Computed values

- gas-phase reaction InH2(NEt2) → InH3 + EtN=CHMe: PBE0-D3(BJ) magnitude of the transition state's imaginary frequency 777 cm-1, C-H distance in the transition state (breaking bond) 1.663 Å, In-N distance in the transition state (breaking bond) 2.278 Å, In-H distance in the transition state (forming bond) 1.896 Å
- gas-phase reaction Ti(NMe2)3(OtBu) → Ti(NMe2)3(OH) + Me2C=CH2: ωB97M-V magnitude of the transition state's imaginary frequency 1206 cm-1, C-H distance in the transition state (breaking bond) 1.216 Å, O-C distance in the transition state (breaking bond) 2.313 Å, O-H distance in the transition state (forming bond) 1.525 Å
- gas-phase reaction SbH2(OH) → SbH + H2O: PBE0-D3(BJ) magnitude of the transition state's imaginary frequency 1503 cm-1, Sb-H distance in the transition state (breaking bond) 1.813 Å, Sb-O distance in the transition state (breaking bond) 2.198 Å, O-H distance in the transition state (forming bond) 1.359 Å
- gas-phase reaction SiH2Br2 → SiBr2 + H2: PBE0-D3(BJ) magnitude of the transition state's imaginary frequency 1386 cm-1, shortest Si-H distance in the transition state (breaking bond) 1.504 Å, longest Si-H distance in the transition state (breaking bond) 1.679 Å, H-H distance in the transition state (forming bond) 1.199 Å
- gas-phase reaction BiH2(OiPr) → BiH3 + Me2CO: PBE0-D3(BJ) magnitude of the transition state's imaginary frequency 891 cm-1, C-H distance in the transition state (breaking bond) 1.339 Å, Bi-O distance in the transition state (breaking bond) 2.396 Å, Bi-H distance in the transition state (forming bond) 1.989 Å
- gas-phase reaction Se(OEt)2 → SeH(OEt) + MeCHO: PBE0-D3(BJ) magnitude of the transition state's imaginary frequency 419 cm-1, C-H distance in the transition state (breaking bond) 1.310 Å, Se-O distance in the transition state (breaking bond) 2.186 Å, Se-H distance in the transition state (forming bond) 1.780 Å
- gas-phase reaction ZnH(OiPr) → ZnH(OH) + propene: PBE0-D3(BJ) magnitude of the transition state's imaginary frequency 1818 cm-1, C-H distance in the transition state (breaking bond) 1.439 Å, O-C distance in the transition state (breaking bond) 1.815 Å, O-H distance in the transition state (forming bond) 1.206 Å
- gas-phase reaction SiHMe(OEt)2 + NH3 → SiH(NH2)(OEt)2 + CH4: PBE0-D3(BJ) magnitude of the transition state's imaginary frequency 1411 cm-1, N-H distance in the transition state (breaking bond) 1.248 Å, Si-C distance in the transition state (breaking bond) 2.195 Å, C-H distance in the transition state (forming bond) 1.443 Å, Si-N distance in the transition state (forming bond) 1.867 Å
- gas-phase reaction B(NEt2)3 → B(NHEt)(NEt2)2 + C2H4: PBE0-D3(BJ) magnitude of the transition state's imaginary frequency 393 cm-1, C-H distance in the transition state (breaking bond) 1.848 Å, N-C distance in the transition state (breaking bond) 1.592 Å, N-H distance in the transition state (forming bond) 1.088 Å
- the gas-phase reaction Mo(NMe2)5 → MoH(NMe2)4 + MeN=CH2: PBE0-D3(BJ) magnitude of the transition state's imaginary frequency 132 cm-1, C-H distance in the transition state (breaking bond) 2.012 Å, Mo-N distance in the transition state (breaking bond) 2.520 Å, Mo-H distance in the transition state (forming bond) 1.785 Å
- gas-phase reaction TiEt4 + H2O → TiEt3(OH) + C2H6: PBE0-D3(BJ) magnitude of the transition state's imaginary frequency 777 cm-1, O-H distance in the transition state (breaking bond) 1.116 Å, Ti-C distance in the transition state (breaking bond) 2.302 Å, C-H distance in the transition state (forming bond) 1.526 Å, Ti-O distance in the transition state (forming bond) 2.098 Å
- gas-phase reaction GaMe2Cl + NH3 → GaMeCl(NH2) + CH4: PBE0-D3(BJ) magnitude of the transition state's imaginary frequency 1520 cm-1, N-H distance in the transition state (breaking bond) 1.354 Å, Ga-C distance in the transition state (breaking bond) 2.226 Å, C-H distance in the transition state (forming bond) 1.401 Å, Ga-N distance in the transition state (forming bond) 1.962 Å